When bis(ethylcyclopentadienyl)ruthenium adsorbed on a full inhibitor layer of (dimethylamino)trimethylsilane (bound by SiMe3(NMe2) → SiC3H9* + C2H6N*; 1.1 per nm²), less one molecule per cell, on Mo(110) with a (2×1) array of threefold-coordinated O adatoms at a coverage of 0.5 ML (1.82 nm² cell) is calculated with optB88-vdW//r2SCAN+rVV10 (remark: not checked against measurements), the molecular ΔE$_{ads}$ (negative for binding) is -1.29 eV.
When the reaction Ru(EtCp)2 → C14H17Ru* + H* (by C-H scission; Ru(EtCp)2 = bis(ethylcyclopentadienyl)ruthenium) at a full inhibitor layer of (dimethylamino)dimethyl(octyl)silane (bound by SiMe2(nOct)(NMe2) → SiC12H28N* + ½ H2; 1.9 per nm²) on bare Ru(0001) (1.57 nm² cell, gas at 10 Pa) is calculated with transition-state theory on optB88-vdW//r2SCAN+rVV10 (remark: not checked against measurements; with estimated vibrations), the Arrhenius activation energy for reaction from the adsorbed state (250 °C) is 1.19 eV, the decadic logarithm of the rate coefficient in s⁻¹ for reaction out of the adsorbed state at 250 °C is 1.4, the log10 of the rate constant of the reverse reaction in s⁻¹ at 250 °C is 7.0 and the lg of the reactive collision probability at the surface at 250 °C is -3.8.
We ran transition-state theory on r2SCAN+rVV10 on the reaction O-H* + Ru(tmm)(CO)3 → O-Ru(CO)3(tmm·H)* (Ru(tmm)(CO)3 = tricarbonyl(trimethylenemethane)ruthenium) at a full inhibitor layer of (dimethylamino)trimethylsilane (bound by SiMe3(NMe2) + H* → SiC3H9* + C2H7N; 2.3 per nm²) on hydroxylated rutile SnO$_{2}$ (110) slab with 4.7 terminal OH/nm² and 4.7 bridging OH/nm² (1.29 nm² cell, gas at 10 Pa) (remark: not checked against measurements; from a constrained structure, not a true saddle; other bonds change too; sensitive to the slab's thickness; the final products' energy is unknown; with estimated vibrations) and found that its log10(r$_{net}$ / s⁻¹) per site at 150 °C, competing reactions neglected is -36.2, its log10(r$_{net}$ / s⁻¹) per site at 250 °C, competing reactions neglected is -29.4 and its log10(r$_{net}$ / s⁻¹) per site at 350 °C, competing reactions neglected is -24.8.
When the reaction Ru(PhEt)(Et-chd) → RuC8H12* + C8H10* (and then C8H10 leaves to the gas; Ru(PhEt)(Et-chd) = (1-ethyl-1,4-cyclohexadiene)(ethylbenzene)ruthenium) on amorphous Ta2O5 with 4.7 OH per nm² (1.27 nm² cell) is calculated with r2SCAN+rVV10 (remark: not checked against measurements; one patch of a glass that a learned potential made; the slab has a lower form), the annealed-surface reaction energy, separated reactants to adsorbed products is -0.42 eV, the ΔE, separated reactants → separated products, annealed surface is 0.31 eV and the byproduct desorption energy, E$_{des}$ is 0.73 eV.
When the reaction Si-H* + Hf(MeCp)2Me(OMe) → Si-Me* + HfH(MeCp)2(OMe) (Hf(MeCp)2Me(OMe) = methoxo(methyl)bis(methylcyclopentadienyl)hafnium) on Si(110), with one H on each top Si atom (1.25 nm² cell, gas at 10 Pa) is calculated with transition-state theory on r2SCAN+rVV10 (remark: this method missed its lab check on sticking probabilities; with estimated vibrations), the log10(r$_{net}$ / s⁻¹) per site at 150 °C, competing reactions neglected is -20.7, the log10(r$_{net}$ / s⁻¹) per site at 250 °C, competing reactions neglected is -17.2, the log10(r$_{net}$ / s⁻¹) per site at 350 °C, competing reactions neglected is -14.8 and the log10(r$_{net}$ / s⁻¹) per site at 450 °C, competing reactions neglected is -13.1.
We ran transition-state theory on r2SCAN+rVV10 on the reaction HfCl4 → HfCl3* + Cl* at a full inhibitor layer of (dimethylamino)trimethylsilane (bound by SiMe3(NMe2) → SiC5H14N* + ½ H2; 2.0 per nm²) on bare (110) face of tungsten (1.48 nm² cell, gas at 10 Pa) (remark: not checked against measurements; from a constrained structure, not a true saddle; the inhibitors move aside, over an unknown barrier; the rate leaves out the wait in a deeper state, so may be far too fast; the top may be a constrained point on the way into the layer; with estimated vibrations) and found that its log10 of the prefactor of the reaction from the adsorbed state in s⁻¹ at 250 °C is 11.6.
We ran transition-state theory on r2SCAN+rVV10 on (cyclopentadienyl)tris(dimethylamido)hafnium adsorbed on wurtzite CoO(0001) with 5.7 bridging OH per nm² (a model of native cobalt oxide) (1.40 nm² cell) (remark: not checked against measurements; includes a rearrangement of the surface) and found that its Arrhenius activation energy E$_{a}$,des for desorption of the intact molecule, T = 250 °C is 1.76 eV, its log10 of the attempt frequency for molecular desorption in s⁻¹ at 250 °C is 23.4, its lg(k$_{des}$/s⁻¹), molecular desorption, T = 150 °C is 2.4, its lg(k$_{des}$/s⁻¹), molecular desorption, T = 250 °C is 6.4, its lg(k$_{des}$/s⁻¹), molecular desorption, T = 350 °C is 9.1 and its lg(k$_{des}$/s⁻¹), molecular desorption, T = 450 °C is 11.1.
When the reaction [C4H7O2]* + MoO2Cl2 → Cl* + [C4H7O2]MoO2Cl* at a full inhibitor layer of butanoic acid (bound by nPrCOOH → C4H7O2* + ½ H2; 5.6 per nm²) on bare TiN(100) (1.78 nm² cell) is calculated with optB88-vdW//r2SCAN+rVV10 (remark: not checked against measurements; in the adsorbed product the ligand only bridges to the surface), the reaction energy to the adsorbed products, relative to the separated reactants is 0.45 eV.
When the reaction Ge-H* + B2H6 → Ge-B2H5* + H2 on Si$_{0.5}$Ge$_{0.5}$(100)-(2×1):H (1 H per dimer atom) (1.22 nm² cell, gas at 10 Pa) is calculated with transition-state theory on HSE06-D3(BJ)//r2SCAN+rVV10 (remark: not checked against measurements; one random arrangement of the alloy; other bonds change too), the log10 k$_{des}$ (k$_{des}$ in s⁻¹) for the gaseous product at 250 °C is 12.0.
We ran transition-state theory on rev-vdW-DF2//r2SCAN+rVV10 (no better than guessing on published processes) on the initial uptake of tetrakis(tert-butoxo)hafnium with no inhibitor on bare Cu(111) relative to amorphous Si$_{3}$N$_{4}$ carrying F (4.3 nm⁻²) and NH (4.3 nm⁻²) (precursor at 10 Pa) (remark: this method missed its lab check on sticking probabilities; first steps on ideal surfaces, not a film's selectivity; one patch of a glass that a learned potential made; the limits are for a further step that takes 1 s or no time; the slab has a lower form; this approach missed its lab check on selectivity) and found that its lower limit of log10 of the uptake rate on Cu(111) over that on fluorinated Si$_{3}$N$_{4}$ at 250 °C is -1.5, its lower limit of log10 of the uptake rate on Cu(111) over that on fluorinated Si$_{3}$N$_{4}$ at 350 °C is -2.9, its upper limit of log10 of the uptake rate on Cu(111) over that on fluorinated Si$_{3}$N$_{4}$ at 250 °C is 1.4 and its upper limit of log10 of the uptake rate on Cu(111) over that on fluorinated Si$_{3}$N$_{4}$ at 350 °C is 1.3.
We ran transition-state theory on ωB97M-V//r2SCAN+rVV10 on HfCl4 adsorbed on a full inhibitor layer of pinacolborane (bound by HBpin + H* → BC6H12O2* + H2; 3.3 per nm²), less one molecule per cell, on a-HfO$_{2}$ (6.7 OH/nm²) (1.19 nm² cell, gas at 10 Pa) (remark: not checked against measurements; it binds more strongly between the inhibitors; one patch of a glass that a learned potential made; with estimated vibrations) and found that its log10 of the fractional coverage of physisorbed or chemisorbed intact molecules in equilibrium with the gas at 250 °C, not counting reactions is -7.1.
When the reaction Cu(dmap)2 → Cu(dmap)* + dmap* (Cu(dmap)2 = bis(1-dimethylamino-2-propoxo)copper) on bare Cu(111) (1.48 nm² cell) is calculated with rev-vdW-DF2//r2SCAN+rVV10 (remark: not checked against measurements), the annealed-surface reaction energy, separated reactants to adsorbed products is -2.56 eV.
We ran transition-state theory on optB88-vdW//r2SCAN+rVV10 on the reaction O-H* + Ru(EtCp)(dmpd) → O-Ru(EtCp)* + Hdmpd (Ru(EtCp)(dmpd) = (2,4-dimethylpentadienyl)(ethylcyclopentadienyl)ruthenium) on a-TiO$_{2}$ (4.1 OH/nm²) (1.46 nm² cell, gas at 10 Pa) (remark: r2SCAN+rVV10 missed its lab check on sticking probabilities; a lower path may exist; an upper limit; one patch of a glass that a learned potential made) and found that its log10(r$_{net}$ / s⁻¹) per site at 150 °C, competing reactions neglected is 0.1, its log10(r$_{net}$ / s⁻¹) per site at 250 °C, competing reactions neglected is 3.5, its log10(r$_{net}$ / s⁻¹) per site at 350 °C, competing reactions neglected is 3.8 and its log10(r$_{net}$ / s⁻¹) per site at 450 °C, competing reactions neglected is 3.3.
When the reaction RuEt(CO)2* + H2 → RuH(CO)2* + C2H6 on amorphous Al2O3 with 7.2 OH per nm², carrying the product of O-H* + RuCpEt(CO)2 → O-RuEt(CO)2* + CpH (1.11 nm² cell) is calculated with HSE06-D3(BJ)//r2SCAN+rVV10 (remark: not checked against measurements; one patch of a glass that a learned potential made; the precursor's own reaction is doubtful; the slab has a lower form), the reaction energy to the adsorbed products, relative to the separated reactants is -0.70 eV, the overall energy change of reaction from isolated reactants to isolated products is -0.66 eV and the byproduct desorption energy, E$_{des}$ is 0.04 eV.
When the reaction Mo(CO)3(cht·H)* + H2 → Mo(CO)2(cht·H)(H2)* + CO on methylated amorphous SiO2 (a model of SiOCH), with 2.8 Si-CH3 and 1.4 OH per nm², carrying the product of O-H* + Mo(cht)(CO)3 → O-Mo(CO)3(cht·H)* (1.45 nm² cell) is calculated with rev-vdW-DF2//r2SCAN+rVV10 (remark: not checked against measurements; an unconfirmed saddle; one patch of a glass that a learned potential made; the ligand could probably leave far faster unaided; the precursor's own reaction is doubtful; the slab may have a lower form), the surface reaction barrier starting from the adsorbed state is 0.94 eV and the transition-state energy referenced to the reactants at infinite separation is 0.86 eV.
When the reaction C2H3O2* + H2 → AcOH + H* at a full inhibitor layer of acetic acid (bound by AcOH → C2H3O2* + H*; 3.2 per nm²) on clean TiSi$_{2}$(001) with the C54 structure (1.57 nm² cell) is calculated with rev-vdW-DF2//r2SCAN+rVV10 (remark: r2SCAN+rVV10 missed its lab check on layers' densities and losses; other bonds change too; the slab has a lower form), the reaction energy to the adsorbed products, relative to the separated reactants is 0.66 eV, the overall energy change of reaction from isolated reactants to isolated products is 1.49 eV and the byproduct desorption energy, E$_{des}$ is 0.83 eV.
We ran rev-vdW-DF2//r2SCAN+rVV10 on the reaction [C4H10O3P]* + Ru(tmm)(CO)3 → [C4H10O3P]Ru(tmm)(CO)2* + CO (Ru(tmm)(CO)3 = tricarbonyl(trimethylenemethane)ruthenium) at a full inhibitor layer of butylphosphonic acid (bound by BuPO3H2 → PC4H10O3* + ½ H2; 4.8 per nm²), less one molecule per cell, on bare (111) face of platinum (1.67 nm² cell) (remark: not checked against measurements; the reference layer relaxed to a lower form) and found that its reaction energy to the adsorbed products, relative to the separated reactants is 0.94 eV and its overall energy change of reaction from isolated reactants to isolated products is 1.16 eV.
When the reaction Mo(NtBu)2(NMe2)2 → C12H29MoN4* + H* (by C-H scission; Mo(NtBu)2(NMe2)2 = bis(tert-butylimido)bis(dimethylamido)molybdenum) on bare Co(0001) (1.47 nm² cell) is calculated with rev-vdW-DF2//r2SCAN+rVV10 (remark: not checked against measurements), the reaction energy to the adsorbed products, relative to the separated reactants is -2.27 eV.
When the reaction O-H* + Ta(NMe2)5 → O-Ta(NMe2)4* + HNMe2 (Ta(NMe2)5 = pentakis(dimethylamido)tantalum) on amorphous-like RuO$_{2}$ layer on Ru(0001) with 3.8 surface OH per nm² (modelling Ru's native oxide) (1.57 nm² cell) is calculated with rev-vdW-DF2//r2SCAN+rVV10 (remark: r2SCAN+rVV10 missed its lab check on barriers; a structure isn't fully relaxed; its electronic state is in doubt; one patch of a glass that a learned potential made), the surface reaction barrier starting from the adsorbed state is 0.04 eV and the transition-state energy referenced to the reactants at infinite separation is -1.98 eV.